trigonal AlAsGeSe (P3m1, No. 156), fixed AlAsSiSe cell / MACE-MPA-0+D3(BJ) (machine-learned potential) / lowest zone-centre optic mode frequency (negative when imaginary) 48.80 cm-1